First-principles data

formula & system & functional & remark & result \\
\hline
bare CoSi2(111), ending in a Si-Co-Si trilayer & surface Co atom (bonded to 2 H and 7 Si; 0.3 Å below the adsorbate-free surface's top heavy atom) beside reacted H2 (split into 2 × H (on Co and Si)), coverage 0.91 per nm² & r2SCAN ΔSCF on r2SCAN+rVV10 geometries & its lab check passed, but had no case like this; other products may be lower & XPS chemical shift of Co 2p3/2 from the substrate component 0.10 eV; Co 2p3/2 XPS shift due to initial-state effects, measured from the substrate's own peak 0.29 eV; final-state contribution to the Co 2p3/2 core-level shift relative to the substrate peak -0.19 eV \\
adsorbate-free Co (0001) facet & surface Co atom (bonded to H and 9 Co, and to 2 B of the adsorbate; level with the adsorbate-free surface's top heavy atom) beside reacted B2H6 (split into B2H5 (on Co) and H (on Co)), coverage 1.19 per nm² & RPBE ΔSCF on r2SCAN+rVV10 geometries & its lab check passed, but had no case like this; other products may be lower; about the mean of a spin-split line & XPS chemical shift of Co 2p3/2 from the substrate component 0.09 eV \\